DFT results

* GdRb3Br6 in #15: r2SCAN+U, at the ground state's structure estimated energy of the trivalent cerium 5d state below the bottom of the conduction band 0.86 eV
* La4K5Si4O16F in #82: PBEsol, at the ground state's structure estimated energy of the trivalent cerium 5d state below the bottom of the conduction band 0.67 eV
* ScGdO3 in #62: PBEsol, at the ground state's structure estimated energy of the trivalent cerium 5d state below the bottom of the conduction band 0.40 eV
* monoclinic Al2Lu4O9: r2SCAN+U, at the ground state's structure estimated energy of the trivalent cerium 5d state below the bottom of the conduction band 0.12 eV